| formula | symmetry | system | method | remark | result |
|---|---|---|---|---|---|
| reaction Ir(EtCp)(cod)* → Ir(cyclo[CCH2CH2CHCHCH2CH2CH])(EtCp)* + H* on Ir(111) | - | cod: 1,5-cyclooctadiene | harmonic transition-state theory on r2SCAN+rVV10//rev-vdW-DF2 | the same calculation in rev-vdW-DF2 missed its lab check on barriers | lg(k_fwd/s⁻¹) at 200 °C 10.7; lg(k_fwd/s⁻¹) at 300 °C 11.1; lg(k_fwd/s⁻¹) at 400 °C 11.4; log10 of the reverse rate constant in s⁻¹ at 300 °C, per site at unit coverages -15.0; log₁₀ of the surface reaction probability per collision from the gas phase at 300 °C 0.0 |
| atomic F adsorbed on InP(100)-(2×2), ending in P dimers with one H each | - | coverage 0.72 per nm² | ωB97M-V//r2SCAN+rVV10 | not checked against measurements; a bond of the surface opens | adsorption energy (negative if bound) -3.24 eV; adsorption energy per half F2 molecule consumed, free F2 as reference -2.43 eV |
| Pca2₁ ZrO2 | - | film orientation (001), biaxial strain -1%, switching mode uniform, path with polar and spacer layers exchanged | LDA | the same calculation in r2SCAN+rVV10 missed its lab check; real films switch at far lower fields | intrinsic coercive field from the maximum slope of the switching path, forward 10.7 MV/cm; ideal coercive field from the steepest point of the switching energy profile, backward 10.7 MV/cm |
| one Xe atom on free-standing graphene with a six-atom hole (one ring) whose 6 rim atoms are replaced by N | - | - | transition-state theory on HSE06-D3(BJ) on r2SCAN+rVV10 geometries | not checked against measurements; rough, by a factor of ten or more; no tunnelling | log10(rate/s⁻¹) for single-pore barrier crossing from the gas (p = 1 bar, T = 25 °C) -28.0; log10(rate/s⁻¹) for single-pore barrier crossing from the gas (p = 1 bar, T = 400 °C) -9.2 |
| trinickel silicide | Pm-3m | oxygen interstitial (O_i), lowest-energy site, O coordinated by 1 Si and 3 Ni | r²SCAN | - | closest O-Si contact 1.65 Å; closest O-Ni contact 1.82 Å; distance from O to the nearest ideal Si lattice site 1.37 Å |
| single Ga adatom on a free-standing pristine 1H-MoSe2 monolayer | - | initial adsorption site, periodic layer of 81 atoms per supercell | r2SCAN+rVV10 | the spin state depends on the k-mesh | HOMO energy referenced to vacuum at the atom-bearing face -3.90 eV; energy of the lowest unoccupied state referenced to the atom-side vacuum level -3.79 eV |
| aqueous-phase reaction of [Cu(H2O)4]⁺ with CN⁻ giving [Cu(CN)(H2O)3] + H2O | - | ligand, in any protonation state: cyanide | DLPNO-CCSD(T)/CBS//B3LYP-D4 plus ωB97M-V/SMD solvation with no outer waters | the same calculation in ωB97M-V/SMD missed its lab check; the method's mean absolute error on like measurements is 9.5 log units | binding constant expressed as log10 K at 25 °C 20.0 |
| Ni(iPr-dad)2 adsorbed on Al/Ni-terminated NiAl(110) precovered with 12.2 Al per nm² | - | 1.64 nm² cell, iPr-dad: 1,4-diisopropyl-1,4-diazabutadiene | rev-vdW-DF2 | this method missed its lab check on clean surfaces; it binds differently on the clean surface | change in adsorption energy relative to the clean surface (positive = weaker binding) -0.02 eV |